Y3PdAg2 (space group P4/mmm), at 0.5 GPa by DFT-HSE06 → density of states N(E) averaged over approximately E_F ± 0.2 eV 0.642 states/eV per atom
Ba2CuO3 (space group Immm, #71) by DFT (LDA) → density of states N(E) averaged over approximately E_F ± 0.2 eV 0.119 states/eV per atom